First-principles data

- Cd₈O₇Te (space group Fm3̄m, No. 225): r²SCAN net moment 0.00 μB per atom
- BiRuTaO₇ (space group P2₁, No. 4): r²SCAN+rVV10 net moment 0.00 μB per atom
- BSe₂ (space group Pnma, No. 62): r²SCAN net moment 0.00 μB per atom
- ScIn₃S₆ (space group I4₁md, No. 109): r²SCAN+rVV10 net moment 0.00 μB per atom
- HgSe₂S₄ (space group C2, No. 5): r²SCAN net moment 0.00 μB per atom
- TlPr₂MnTe₅ (space group P1̄, No. 2): r²SCAN (remark: 4f moments left out) net moment 0.00 μB per atom
- Si₃BP₅ (space group P3m1, No. 156): r²SCAN+rVV10 net moment 0.00 μB per atom
- V₁₂Cu₃Ga₅N₄ (space group R3, No. 146): r²SCAN net moment 0.00 μB per atom
- ScFe₆Ga₆ (space group Immm, No. 71): r²SCAN net moment 1.00 μB per atom
- Ta3Ir3Bi2 (space group P4/nmm): r²SCAN+rVV10 net moment 0.00 μB per atom
- Sc₂S₃ (space group R3̄m, No. 166): r²SCAN+rVV10 net moment 0.00 μB per atom
- HfTiSiO₆ (space group P2₁2₁2, No. 18): r²SCAN net moment 0.00 μB per atom